{"formula": "lanthanum nickel carbide LaNiC₂", "sg": "No. 38", "xc": "MS2", "enthalpy of formation [eV per atom]": -0.22}